Calculated properties

compound & symmetry & method & remark & net moment [μB per atom] \\
\hline
InSrI$_3$ & Cmcm & r2SCAN+rVV10 & - & 0.00 \\
Th$_5$PSe$_4$ & I4/mmm & DFT-r2SCAN & - & 0.00 \\
Ni$_9$ZnO$_{10}$ & P$\bar{1}$ & DFT-HSE06 & - & 0.10 \\
In$_5$Mg$_3$ & I4/mmm & DFT-r2SCAN & - & 0.00 \\
Co$_3$Si & P6$_3$/mmc & DFT-PBEsol & - & 0.00 \\
Pt$_2$Ni$_5$ & C2/m & DFT-r2SCAN & - & 0.67 \\
Cs2LiBr3 & Cmcm & r2SCAN+rVV10 & - & 0.00 \\
Au$_3$Ag$_2$ & P4/m & DFT-r2SCAN & - & 0.00 \\
NdFeSi3 & I4mm & DFT-r2SCAN & 4f moments left out & 0.00 \\
SnPbO$_4$ & Cmmm & r2SCAN0 & - & 0.00 \\
Mg5TeSe4 & Immm & DFT-r2SCAN & - & 0.00 \\
CoNb$_2$P$_6$O$_{21}$ & P2$_1$/c & r2SCAN+U & the magnetic order is undecided & 0.10 \\